Computed values

Crystal & Space group & System & Functional & Result \\
\hline
Co-Ni compound CoNi$_8$ & I4/mmm & double counting: fixed, bands: r2scan, kelvin: 600 & r2SCAN+DMFT at 600 K with a fixed double counting & resistivity's change with a tenth of the assumed scattering rate 37 %; paramagnet's electronic thermal conductivity at 600 K by DMFT 52.6 W/(m K) \\
tetragonal dimanganese boride & - & double counting: fixed, bands: r2scan, kelvin: 600 & r2SCAN+DMFT at 600 K with a fixed double counting & resistivity's change with a tenth of the assumed scattering rate 65 % \\
ErCoGe & P-62m & double counting: fixed, bands: r2scan, kelvin: 600 & r2SCAN+DMFT at 600 K with a fixed double counting & resistivity's change with a tenth of the assumed scattering rate 60 % \\
magnesium iridium technetium oxide Mg$_2$IrTcO$_6$ & R3 & double counting: following, bands: r2scan, kelvin: 600 & r2SCAN+DMFT at 600 K & resistivity's change with a tenth of the assumed scattering rate 19 %; paramagnet's power factor at 600 K by DMFT 6.1 μW/(cm K²); paramagnet's electronic thermal conductivity at 600 K by DMFT 2.7 W/(m K) \\
titanium ruthenium oxide TiRu$_3$O$_8$ & Immm & - & r2SCAN+DMFT at 600 K & resistivity's change with a tenth of the assumed scattering rate 17 %; paramagnet's electronic thermal conductivity at 600 K by DMFT 5.1 W/(m K) \\
MgFe3Al2Si2N8 & P-4 & double counting: fixed, bands: r2scan, kelvin: 600 & r2SCAN+DMFT at 600 K with a fixed double counting & resistivity's change with a tenth of the assumed scattering rate 6 %; paramagnet's power factor at 600 K by DMFT 0.2 μW/(cm K²); paramagnet's electronic thermal conductivity at 600 K by DMFT 1.3 W/(m K) \\
L10 CoPt & - & double counting: fixed, bands: r2scan, kelvin: 600 & r2SCAN+DMFT at 600 K with a fixed double counting & resistivity's change with a tenth of the assumed scattering rate 28 %; paramagnet's electronic thermal conductivity at 600 K by DMFT 42.1 W/(m K) \\
Li-Mn-Au compound LiMnAu$_6$ & Fm$\bar{3}$m & double counting: fixed, bands: r2scan, kelvin: 600 & r2SCAN+DMFT at 600 K with a fixed double counting & resistivity's change with a tenth of the assumed scattering rate 46 % \\
Fe3Ni2Cu3 & P4/mmm & double counting: fixed, bands: r2scan, kelvin: 600 & r2SCAN+DMFT at 600 K with a fixed double counting & resistivity's change with a tenth of the assumed scattering rate 13 %; paramagnet's power factor at 600 K by DMFT 0.2 μW/(cm K²); electrons' thermal conductivity at 600 K by DMFT 17.3 W/(m K) \\
magnesium manganese titanium oxide Mg$_2$MnTi$_3$O$_8$ & R$\bar{3}$m & double counting: following, bands: pbesol, kelvin: 600 & PBEsol+DMFT at 600 K & resistivity's change with a tenth of the assumed scattering rate 46 % \\
cesium iron telluride CsFe$_4$Te$_4$ & C2/m & - & r2SCAN+DMFT at 600 K with a fixed double counting & resistivity's change with a tenth of the assumed scattering rate 1 %; paramagnet's power factor at 600 K by DMFT 0.3 μW/(cm K²); paramagnet's electronic thermal conductivity at 600 K by DMFT 2.0 W/(m K) \\
vanadium oxide V$_3$O$_4$ & I4$_1$32 & double counting: following, bands: r2scan, kelvin: 600 & r2SCAN+DMFT at 600 K & resistivity's change with a tenth of the assumed scattering rate 5 %; paramagnet's power factor at 600 K by DMFT 2.2 μW/(cm K²); paramagnet's electronic thermal conductivity at 600 K by DMFT 2.9 W/(m K) \\
orthorhombic ZnCo$_7$B$_4$ & Amm2 & - & r2SCAN+DMFT at 600 K with a fixed double counting & resistivity's change with a tenth of the assumed scattering rate 47 % \\
thorium manganese iron phosphide ThMnFe$_3$P$_{12}$ & R$\bar{3}$ & double counting: fixed, bands: r2scan, kelvin: 600 & r2SCAN+DMFT at 600 K with a fixed double counting & resistivity's change with a tenth of the assumed scattering rate 56 % \\
manganese nickel gallium boride Mn$_2$NiGa$_2$B$_2$ & P2/m & double counting: fixed, bands: r2scan, kelvin: 600 & r2SCAN+DMFT at 600 K with a fixed double counting & resistivity's change with a tenth of the assumed scattering rate 7 %; paramagnet's electronic thermal conductivity at 600 K by DMFT 8.4 W/(m K) \\
FeTe & Cmme & j: 0.74, double counting: fixed, bands: r2scan, kelvin: 600 & r2SCAN+DMFT at 600 K with J = 0.74 eV and a fixed double counting & resistivity's change with a tenth of the assumed scattering rate 1 %; paramagnet's electronic thermal conductivity at 600 K by DMFT 3.5 W/(m K) \\
lanthanum iron nitride La$_2$FeN$_2$ & I4/mmm & double counting: following, bands: r2scan, kelvin: 600 & r2SCAN+DMFT at 600 K & resistivity's change with a tenth of the assumed scattering rate 41 %; paramagnet's power factor at 600 K by DMFT 0.5 μW/(cm K²); paramagnet's electronic thermal conductivity at 600 K by DMFT 10.0 W/(m K) \\
Mn8FeGe7N16 & P-4 & double counting: fixed, bands: r2scan, kelvin: 900 & r2SCAN+DMFT at 900 K with a fixed double counting & resistivity's change with a tenth of the assumed scattering rate 1 %; paramagnet's power factor at 900 K by DMFT 0.0 μW/(cm K²); paramagnet's electronic thermal conductivity at 900 K by DMFT 1.3 W/(m K) \\
Mn16Ge3SbTe8 & C2/m & double counting: fixed, bands: r2scan, kelvin: 600 & r2SCAN+DMFT at 600 K with a fixed double counting & resistivity's change with a tenth of the assumed scattering rate 3 %; paramagnet's power factor at 600 K by DMFT 0.2 μW/(cm K²); paramagnet's electronic thermal conductivity at 600 K by DMFT 1.5 W/(m K) \\
nickel oxide Ni$_{15}$O$_{16}$ & P$\bar{1}$ & double counting: following, bands: r2scan, kelvin: 600 & r2SCAN+DMFT at 600 K & resistivity's change with a tenth of the assumed scattering rate 6 %; paramagnet's power factor at 600 K by DMFT 11.4 μW/(cm K²); paramagnet's electronic thermal conductivity at 600 K by DMFT 2.0 W/(m K) \\
vanadium manganese iron silicide V$_3$Mn$_{15}$Fe$_3$Si$_7$ & R3 & double counting: fixed, bands: r2scan, kelvin: 600 & r2SCAN+DMFT at 600 K with a fixed double counting & resistivity's change with a tenth of the assumed scattering rate 56 % \\
lithium nickel oxide LiNi$_7$O$_8$ & P$\bar{1}$ & double counting: following, bands: r2scan, kelvin: 600 & r2SCAN+DMFT at 600 K with no U on the anions & resistivity's change with a tenth of the assumed scattering rate 5 %; paramagnet's power factor at 600 K by DMFT 8.1 μW/(cm K²); paramagnet's electronic thermal conductivity at 600 K by DMFT 2.4 W/(m K) \\
Co-Pt compound Co$_8$Pt & I4/mmm & double counting: fixed, bands: r2scan, kelvin: 600 & r2SCAN+DMFT at 600 K with a fixed double counting & resistivity's change with a tenth of the assumed scattering rate 46 % \\
iron cobalt silicide Fe$_3$CoSi$_4$ & P2$_1$ & double counting: fixed, bands: r2scan, kelvin: 600 & r2SCAN+DMFT at 600 K with a fixed double counting & resistivity's change with a tenth of the assumed scattering rate 51 % \\